Q: What does DFT-r2SCAN give for tetragonal BaCaRu₂Si₂ (space group No. 99)?
A: The electric field gradient (EFG) V_zz at barium nuclei is -6.65 ×10²¹ V/m², the EFG asymmetry (Ba) is 0.00, the magnitude of the Ba quadrupole coupling constant is 37.9 MHz, the highest pure quadrupole resonance frequency of barium is 19.0 MHz, the electric field gradient (EFG) V_zz at calcium nuclei is 0.09 ×10²¹ V/m² and the EFG asymmetry (Ca) is 0.00.

Task: estimate the r²SCAN+rVV10 result for Tl2ZrI4Cl2 (space group C2/m).
Answer: electric field gradient (EFG) V_zz at iodine nuclei 12.5 ×10²¹ V/m², EFG asymmetry (I) 0.92, magnitude of the I quadrupole coupling constant 209 MHz, highest pure quadrupole resonance frequency of iodine 55.9 MHz, electric field gradient (EFG) V_zz at chlorine nuclei 3.01 ×10²¹ V/m² and EFG asymmetry (Cl) 0.37

Task: estimate the DFT-r2SCAN result for Zr6RhSe2 (space group P-62m).
Answer: electric field gradient (EFG) V_zz at rhodium nuclei 14.3 ×10²¹ V/m², EFG asymmetry (Rh) 0.00, electric field gradient (EFG) V_zz at selenium nuclei -4.89 ×10²¹ V/m² and EFG asymmetry (Se) 0.00

Task: estimate the DFT-r2SCAN result for Ti4Mo3Pd (space group Pmmm).
Answer: electric field gradient (EFG) V_zz at palladium nuclei 8.81 ×10²¹ V/m², EFG asymmetry (Pd) 0.39, magnitude of the Pd quadrupole coupling constant 141 MHz and highest pure quadrupole resonance frequency of palladium 41.0 MHz